First-principles data

formula & symmetry & theory & result \\
\hline
La2Cu5Ga & Cmcm & r²SCAN & Im ε_inter at ħω = 0.5 eV 100; Im ε_inter at ħω = 0.75 eV 59; Im ε_inter at ħω = 1 eV 43; Im ε_inter at ħω = 1.25 eV 31; Im ε_inter at ħω = 1.5 eV 24; Im ε_inter at ħω = 2 eV 13 \\
tetragonal ScRh2Zn & P4/mmm, #123 & r²SCAN & Im ε_inter at ħω = 3 eV 16; Im ε_inter at ħω = 5 eV 12 \\
shandite-type Co3In2S2 & - & r²SCAN & Im ε_inter at ħω = 0.5 eV 21; Im ε_inter at ħω = 0.75 eV 20; Im ε_inter at ħω = 1 eV 22; Im ε_inter at ħω = 1.25 eV 23; Im ε_inter at ħω = 1.5 eV 22; Im ε_inter at ħω = 2 eV 17 \\
monoclinic La2RhZn2 & C2/m, #12 & r²SCAN & Im ε_inter at ħω = 3 eV 12; Im ε_inter at ħω = 5 eV 6.1 \\
Ru2PdAl3 & Cmmm & r²SCAN & Im ε_inter at ħω = 0.5 eV 23; Im ε_inter at ħω = 0.75 eV 19; Im ε_inter at ħω = 1 eV 18; Im ε_inter at ħω = 1.25 eV 15; Im ε_inter at ħω = 1.5 eV 14; Im ε_inter at ħω = 2 eV 18 \\
tetragonal SrPtGaAl2 & I4mm, #107 & r²SCAN & Im ε_inter at ħω = 0.5 eV 23; Im ε_inter at ħω = 0.75 eV 24; Im ε_inter at ħω = 1 eV 34; Im ε_inter at ħω = 1.25 eV 33; Im ε_inter at ħω = 1.5 eV 26; Im ε_inter at ħω = 2 eV 18 \\
hexagonal SnTaTe2 & P-6m2, #187 & r2SCAN+rVV10 & Im ε_inter at ħω = 0.5 eV 32; Im ε_inter at ħω = 0.75 eV 18; Im ε_inter at ħω = 1 eV 13; Im ε_inter at ħω = 1.25 eV 9.3; Im ε_inter at ħω = 1.5 eV 11; Im ε_inter at ħω = 2 eV 14 \\
rhombohedral Bi4SeS2 & R-3m, #166 & r2SCAN+rVV10 & Im ε_inter at ħω = 3 eV 26; Im ε_inter at ħω = 5 eV 5.5 \\
cubic YMnFe4 & F-43m, #216 & r²SCAN & Im ε_inter at ħω = 0.5 eV 47; Im ε_inter at ħω = 0.75 eV 38; Im ε_inter at ħω = 1 eV 44; Im ε_inter at ħω = 1.25 eV 33; Im ε_inter at ħω = 1.5 eV 27; Im ε_inter at ħω = 2 eV 23 \\
orthorhombic Pd8CuGa2 & Immm, #71 & r²SCAN & Im ε_inter at ħω = 3 eV 11; Im ε_inter at ħω = 5 eV 5.2 \\
tetragonal NbPd6Zn & P4/mmm, #123 & r²SCAN & Im ε_inter at ħω = 0.5 eV 18; Im ε_inter at ħω = 0.75 eV 22; Im ε_inter at ħω = 1 eV 39; Im ε_inter at ħω = 1.25 eV 45; Im ε_inter at ħω = 1.5 eV 42; Im ε_inter at ħω = 2 eV 39 \\
orthorhombic Sr3Cu11 & Immm, #71 & r²SCAN & Im ε_inter at ħω = 0.5 eV 61; Im ε_inter at ħω = 0.75 eV 50; Im ε_inter at ħω = 1 eV 38; Im ε_inter at ħω = 1.25 eV 22; Im ε_inter at ħω = 1.5 eV 14; Im ε_inter at ħω = 2 eV 11 \\